WRu2 [P-1] was studied in r2SCAN, where its crystal density equals 14.72 g/cm^3, its nearest-neighbor distance averaged over all atoms equals 2.591 angstrom, its a equals 2.726 angstrom, its b-axis length equals 5.237 angstrom, its c lattice constant equals 6.574 angstrom and its average distance from the Ru site to its 8 nearest neighbors equals 2.707 angstrom.
Within PBEsol, In3GaP2Sb2 [Pmm2] is found to have a G_Hill of 26.28 GPa, an E_VRH of 67.99 GPa, a ν (Hill average) of 0.294, a Vickers hardness HV from an empirical formula of 3.968 GPa, an aggregate compressional wave velocity VP of 4.128 km/s and a S-wave velocity of the polycrystalline material of 2.231 km/s.